Compound	Case	Method	Remark	Result
Si(100)-(2×1), with one H on each dimer atom, carrying the product of Mo(MeCp)(CO)2(NO) → Mo(MeCp)(CO)(NO)* + CO	H2 adsorbed, 1.18 nm² cell	transition-state theory on ωB97M-V//r²SCAN+rVV10	not checked against measurements	base-10 logarithm of the rate constant for desorption of the intact molecule in s⁻¹ at 150 °C 12.0; base-10 logarithm of the rate constant for desorption of the intact molecule in s⁻¹ at 250 °C 12.0; base-10 logarithm of the rate constant for desorption of the intact molecule in s⁻¹ at 350 °C 12.0; base-10 logarithm of the rate constant for desorption of the intact molecule in s⁻¹ at 450 °C 11.9
amorphous Al$_2$O$_3$ with 7.2 OH/nm²	HfCl4 adsorbed on a full inhibitor layer of bis(dimethylamino)dimethylsilane (bound by SiMe2(NMe2)2 + H* → SiC4H12N* + C2H7N; 1.8 per nm²), 1.11 nm² cell	transition-state theory on rev-vdW-DF2//r²SCAN+rVV10	not checked against measurements; one patch of a glass that a learned potential made; the slab has a lower form; with estimated vibrations	base-10 logarithm of the rate constant for desorption of the intact molecule in s⁻¹ at 150 °C 6.0; base-10 logarithm of the rate constant for desorption of the intact molecule in s⁻¹ at 250 °C 8.2; base-10 logarithm of the rate constant for desorption of the intact molecule in s⁻¹ at 350 °C 9.6
amorphous SiO$_2$ with 4.1 OH/nm²	tris(tert-butoxy)(hydroxy)silane adsorbed on a full inhibitor layer of (dimethylamino)trimethylsilane (bound by SiMe3(NMe2) + H* → SiC3H9* + C2H7N; 2.8 per nm²), 1.45 nm² cell	transition-state theory on r²SCAN+rVV10	not checked against measurements; one patch of a glass that a learned potential made; the slab has a lower form; with estimated vibrations	base-10 logarithm of the rate constant for desorption of the intact molecule in s⁻¹ at 150 °C 12.2
bare copper(111)	tricarbonyl(trimethylenemethane)ruthenium adsorbed on a full inhibitor layer of hexafluoroacetylacetone (enol) (bound by Hhfac → C5HO2F6* + ½ H2; 2.7 per nm²), less one molecule per cell,, 1.48 nm² cell	transition-state theory on rev-vdW-DF2//r²SCAN+rVV10	not checked against measurements; the inhibitors move aside, over an unknown barrier; with estimated vibrations	base-10 logarithm of the rate constant for desorption of the intact molecule in s⁻¹ at 150 °C 11.5; base-10 logarithm of the rate constant for desorption of the intact molecule in s⁻¹ at 250 °C 12.8